Computed values

crystal; symmetry; method; κ_lat along the a axis at 300 K from the phonon Boltzmann equation in r2SCAN [W/(m·K)]; b-axis κl at T = 300 K obtained by solving the BTE with the r²SCAN functional [W/(m·K)]; lattice thermal conductivity along the c axis at 300 K (BTE, r2SCAN) [W/(m·K)]; cutoff MFP giving half of the total lattice thermal conductivity at 300 K by the BTE with the r2SCAN meta-GGA [nm]; lattice contribution to the thermal conductivity at 300 K (directional average, single isotope per element, r2SCAN + BTE) [W/(m·K)]; Γ_4ph/Γ_total of heat-carrying phonons at 300 K (r2SCAN, BTE) [%]
CeHf3O8; P-1, #2; r2SCAN; 3.34; 3.53; 2.95; 12.9; 3.29; 7.9